Calculated properties

formula & symmetry & system & theory & remark & result & experimental value \\
\hline
ScCu3In2O6 & C2/m & neutral In vacancy, 36-atom cell, from the pure elements & PBEsol & doubtful & energy of formation 4.98 eV & - \\
Pt$_2$Si$_3$ & P6$_3$/mmc, hexagonal & (0001) face, 6.0 Å film & PBEsol & - & E$_{vac}$ − E$_F$ 4.22 eV & - \\
WMn2B4 & Immm & - & PBEsol & - & density of states within about 0.2 eV of the Fermi energy 0.310 states/eV per atom; electron spin polarization in an energy window around E$_F$ -34.84 %; largest local magnetic moment (spin contribution) 1.931 μB & - \\
LaFe2AsN & Cmcm & (100) surface, 5.8 Å film & BLYP & doubtful & E$_{vac}$ − E$_F$ 3.06 eV & - \\
K$_2$TaNbO$_6$ & Fm-3m, cubic & substitutional barium impurity at the potassium site, 1 in 8 & r2SCAN & - & a-axis lattice constant 8.019 Å; average distance from the impurity site to the 12 nearest atoms 2.819 Å; atomic volume change ΔΩ/Ω$_0$ 1.008 % & - \\
C15 TaV$_2$ & Fd-3m, cubic & - & LDA & - & density of states within about 0.4 eV of the Fermi energy 1.003 states/eV per atom & - \\
Ag$_2$GeS$_3$ & Cmc2$_1$, orthorhombic & (0 1 0) face, 6.9 Å film & PBE & - & VBM depth below vacuum 5.76 eV & - \\
KLaPdO$_3$ & C2/m, monoclinic & (1 0 0) face, 13.0 Å film & PBE0@PBE & - & conduction band minimum below the vacuum level 1.78 eV & - \\
ordered Zr$_{0.5}$Ti$_{0.5}$N & P4/mmm, tetragonal & (1 1 0) face, 4.4 Å film & BLYP & - & density of states within about 0.2 eV of the Fermi energy 0.525 states/eV per atom & - \\
CdZn$_2$O$_3$ & R3, rhombohedral & - & SevenNet-0 (machine-learned potential) & - & E$_{form}$ -1.30 eV per atom & - \\
AgSe & F-43m, cubic & (1 1 0) face, 8.3 Å film & PET-MAD-S 1.6 (machine-learned potential) & - & γ$_{surf}$ 0.34 J m-2 & - \\
ordered Al$_{0.5}$Ga$_{0.5}$As & I-4m2, tetragonal & substitutional mercury impurity at the aluminum site, 1 in 8 & r2SCAN+D3(BJ) & - & calculated largest spacing between adjacent energy levels near the Fermi level 0.665 eV; calculated HOMO-LUMO gap 0.000 eV & - \\
Ba2BiTaO6 & Pm & neutral H interstitial, 30-atom cell, from the pure elements & MACE-MPA-0 (machine-learned potential) & - & energy of formation 1.18 eV & - \\
BaCaGa$_4$O$_8$ & Imm2, orthorhombic & neutral interstitial hydrogen, 28-atom cell, from the pure elements & PBEsol & - & energy of formation 1.48 eV & - \\
MgZnHf2O6 & R3 & neutral Hf vacancy (site 2 of 2), 40-atom cell, from the pure elements & PBE & - & energy of formation 15.63 eV & - \\
rutile MgF$_2$ & - & substitutional oxygen impurity at the fluorine site, under -2.4% of biaxial strain in the (001) plane, 25% O & LDA & - & total magnetic moment per cell 1 μB; largest local magnetic moment (spin contribution) 0.755 μB & - \\
In3ScO6 & R3 & - & WC & - & calculated energy band gap 2.11 eV & - \\
PdAg$_3$ & I4/mmm, tetragonal & (1 0 0) face, 8.2 Å film & LDA & - & density of states within about 0.2 eV of the Fermi energy 0.293 states/eV per atom & - \\
Mn & Fm-3m, cubic & (0 0 1) face, 13.8 Å film & PBEsol & doubtful & γ$_{surf}$ 3.84 J m-2 & - \\
CrTiCN & P4/mmm, tetragonal & - & LDA & not the ground state & a-axis lattice constant 2.944 Å; unit-cell parameter c 4.055 Å; density 5.946 g/cm³; average distance from each atom to its closest neighbor 2.028 Å; closest atom–atom distance 2.028 Å & - \\
pyrite-type CuS$_2$ & - & (0 0 1) face, 5.7 Å film & PBEsol & - & density of states within about 0.2 eV of the Fermi energy 0.826 states/eV per atom & - \\
B20 NiSi & P2$_1$3, cubic & (0 0 1) face, 6.8 Å film & r2SCAN & - & E$_{vac}$ − E$_F$ 4.65 eV & NiSi (Pnma): work function = 4.82 eV \\
WHfS$_4$ & Pmma, orthorhombic & - & LDA & - & E$_{form}$ -1.16 eV per atom & - \\
In$_2$GaAsSb$_2$ & Pmn2$_1$, orthorhombic & substitutional selenium impurity at the arsenic site, 1 in 4 & PBEsol+D3(BJ) & doubtful: it includes the strain energy of another functional's geometry & energy of substitution -0.03 eV & - \\